Simulation summary

crystal, space group, functional, mean atomic volume [Å³/atom]
rhombohedral Dy₂AuZn₁₆, R3m, DFT-r2SCAN, 16
monoclinic RbC₂O₂, C2/m, DFT-r2SCAN, 16
monoclinic Sm₂Mo₂C₃, C2/m, DFT-r2SCAN, 16
monoclinic VPd₁₅B₈, Cm, DFT-r2SCAN, 13